First-principles data

wurtzite GaN, complex of substitutional Al on the Ga site and substitutional F on the N site, in its lowest form at each charge by HSE (remark: not checked against measurements) -> relaxation volume in charge state 0 3.9 Å3, slope of the defect formation energy versus biaxial strain in the (001) plane (tensile positive) for charge state 0 26 meV/%, strain derivative of the defect formation energy for uniaxial stress along [100] (tensile strain positive), charge state 0, minimum over defect orientations -35 meV/%, highest slope of formation energy vs. tensile strain among defect orientations, uniaxial stress along [100], charge 0 88 meV/%
α-quartz SiO2 [P3221], N on O's site next to P on Si's site, in its lowest form at each charge by HSE (remark: not checked against measurements) -> relaxation volume in charge state 0 -5.7 Å3, slope of the defect formation energy versus biaxial strain in the (001) plane (tensile positive) for charge state 0 19 meV/%, strain derivative of the defect formation energy for uniaxial stress along [100] (tensile strain positive), charge state 0, minimum over defect orientations 2 meV/%, highest slope of formation energy vs. tensile strain among defect orientations, uniaxial stress along [100], charge 0 21 meV/%
α-Al2O3 [R-3c], substitutional Br on the O site, in its lowest form at each charge by HSE (remark: not checked against measurements) -> relaxation volume ΔV_rel of the +1 charge state, Fermi energy at the valence band edge 16.3 Å3, V_rel (q = +1, EF = CBM) 24.5 Å3, linear strain dependence of the formation energy under in-plane biaxial tension on (001), defect charge +1, Fermi level pinned at the valence band edge -316 meV/%, minimum ∂E_form/∂ε over orientations, uniaxial tension along [100] with lateral relaxation, charge state +1, Fermi level at Ev -132 meV/%, max. dE_f/dε over orientations (uniaxial stress ∥ [100], tensile ε > 0, q = +1, EF = E_VBM) -100 meV/%
diamond cubic Si [Fd-3m], C on Si's site next to N on Si's site, in its lowest form at each charge by HSE -> relaxation volume ΔV_rel of the -1 charge state, Fermi energy at the valence band edge -37.9 Å3, V_rel (q = -1, EF = CBM) -35.0 Å3, linear strain dependence of the formation energy under in-plane biaxial tension on (001), defect charge -1, Fermi level pinned at the valence band edge 292 meV/%, minimum ∂E_form/∂ε over orientations, uniaxial tension along [110] with lateral relaxation, charge state -1, Fermi level at Ev 32 meV/%, max. dE_f/dε over orientations (uniaxial stress ∥ [110], tensile ε > 0, q = -1, EF = E_VBM) 241 meV/%
HfO2 [Pca21], vacancy of O next to a vacancy of O, in its lowest form at each charge by DD-r2SCAN (remark: not checked against measurements) -> relaxation volume ΔV_rel of the -4 charge state, Fermi energy at the valence band edge 6.0 Å3, V_rel (q = -4, EF = CBM) -1.2 Å3, linear strain dependence of the formation energy under in-plane biaxial tension on (001), defect charge -4, Fermi level pinned at the valence band edge -19 meV/%, dE^f/dε under [100] uniaxial tension, charge state -4, EF = EV 122 meV/%
InGaZnO4 [P2/m], Al on Ga's site next to interstitial F, with its cations ordered, in its lowest form at each charge by HSEsol (remark: not checked against measurements) -> relaxation volume ΔV_rel of the -1 charge state, Fermi energy at the valence band edge 3.1 Å3, V_rel (q = -1, EF = CBM) -0.5 Å3, linear strain dependence of the formation energy under in-plane biaxial tension on (001), defect charge -1, Fermi level pinned at the valence band edge -206 meV/%, dE^f/dε under [100] uniaxial tension, charge state -1, EF = EV -32 meV/%
beta-SiC, Si-on-C antisite, in its lowest form at each charge by HSE (remark: not checked against measurements) -> relaxation volume ΔV_rel of the +1 charge state, Fermi energy at the valence band edge 14.5 Å3, V_rel (q = +1, EF = CBM) 14.1 Å3, linear strain dependence of the formation energy under in-plane biaxial tension on (001), defect charge +1, Fermi level pinned at the valence band edge -279 meV/%, minimum ∂E_form/∂ε over orientations, uniaxial tension along [110] with lateral relaxation, charge state +1, Fermi level at Ev -175 meV/%, max. dE_f/dε over orientations (uniaxial stress ∥ [110], tensile ε > 0, q = +1, EF = E_VBM) -120 meV/%
Ni2Al3 [P-3m1], Ni on Al's site, site of multiplicity 1 and symmetry -3m. by r²SCAN -> defect relaxation volume (135-site supercell) -2.7 Å3, Bader charge of the Ni antisite atom -0.23 e